First-principles data

## CaAl4 [I4/mmm], La substituting for Ca, 1 in 9
AM05 results
remark: doubtful: it includes the strain energy of another functional's geometry
substitution energy: -0.77 eV

## SnSi7 [I-42m], As substituting for Sn, 1 in 4
r2SCAN results
substitution energy: 0.09 eV